First-principles data

| Compound | Space group | Functional | Result | measured |
|---|---|---|---|---|
| CuSbSe₂ | R3m | HSE06 | calculated E_gap with SO coupling 0.00 eV | CuSbSe2 (orthorhombic, Pnma): optical gap 1.05 eV (single crystal, solvothermally grown) |
| KPbSCl | R3m | r2SCAN shifted to the HSE06 gap with spin–orbit coupling | RI (long-wavelength limit) 2.22; optical permittivity ε_opt 4.93; real refractive index (589 nm) 2.37; long-wavelength Δn 0.159; birefringence Δn at 589 nm 0.224; Abbe number (ν_d) 8.6 | - |
| BaV(SO4)2 | R-3 | r2SCAN+U | average atomic basin volume of barium from Bader analysis 23.6 Å³; average atomic basin volume of vanadium from Bader analysis 10.4 Å³; average atomic basin volume of sulfur from Bader analysis 3.4 Å³; average atomic basin volume of oxygen from Bader analysis 14.3 Å³ | - |
| UTiNb₂O₁₀ | Fddd | r2SCAN | m_e* (DOS) 39 m₀; CB effective density of states at 300 K 6.1e+21 cm^-3; energy difference between the first and second conduction bands 0.00 eV; hole mass 5.5 m₀; m_h* (DOS) 7.0 m₀; 300 K effective density of valence-band states N_V 4.6e+20 cm^-3 | - |
| Ti6Ir2N | C2/m | r2SCAN | real dielectric function ε_1(633 nm) 3.8; ε_2 at 633 nm 20 | - |
| NiCu₇ | Fm-3m | r2SCAN | imaginary part of the interband dielectric function at 0.5 eV 166; imaginary part of the interband dielectric function at 0.75 eV 63; imaginary part of the interband dielectric function at 1 eV 33; imaginary part of the interband dielectric function at 1.25 eV 25; imaginary part of the interband dielectric function at 1.5 eV 17; imaginary part of the interband dielectric function at 2 eV 14 | - |
| ScHfPt₄In₂ | P-6m2 | r2SCAN | V/N 19 Å³ per atom | - |
| CuSO₄ | P-42c | r2SCAN+U | net spin moment 0.0 Bohr magnetons per atom | - |
| RbNaCoBr4 | P21/m | r2SCAN+U+rVV10 | electron mass 3° off the c-axis 16 m₀ | - |
| MgTiW(PO₄)₃ | Cc | HSE06 | calculated E_g 1.7 eV | - |
| KNaTe | Pnma | r2SCAN+rVV10 shifted to the HSE06 gap | photon energy hν at the 1 per micron onset of direct absorption 2.98 eV; calculated absorption onset relative to the band gap 0.09 eV; photon energy hν at the 10 per micron onset of direct absorption 3.92 eV; coefficient of direct absorption for 589 nm light 0.00 per μm; ideal solar cell efficiency for a 0.5 μm thick absorber with direct absorption only 4.9 % | - |
| NaPb₂LaSe₄ | P2/m | r2SCAN+rVV10 | m_e* (DOS) 0.69 m₀; CB effective density of states at 300 K 1.4e+19 cm^-3; energy difference between the first and second conduction bands 0.41 eV; hole mass 0.65 m₀; m_h* (DOS) 0.62 m₀; 300 K effective density of valence-band states N_V 1.2e+19 cm^-3 | - |
| BaSnGe | P6₃/mmc | r2SCAN | ρλ along the worst axis 207 ×10⁻¹⁶ Ω m² | - |
| Rb₄Au₆S₅ | P-62c | r2SCAN+rVV10 | Bader partial charge averaged over Rb sites 0.82 e; Bader partial charge averaged over Au sites -0.01 e; Bader partial charge averaged over S sites -0.65 e | - |
| PmSI | R-3m | r2SCAN+rVV10 | m_e* (DOS) 3.8 m₀; CB effective density of states at 300 K 1.9e+20 cm^-3; energy difference between the first and second conduction bands 0.65 eV; hole mass 0.90 m₀; m_h* (DOS) 0.90 m₀; 300 K effective density of valence-band states N_V 2.2e+19 cm^-3 | - |
| EuYbCd₂Sn₂ | P3m1 | r2SCAN | nearest-neighbour bond length d(Cd–Sn) 2.90 Å; nearest-neighbour bond length d(Yb–Cd) 3.19 Å; nearest-neighbour bond length d(Eu–Cd) 3.25 Å | - |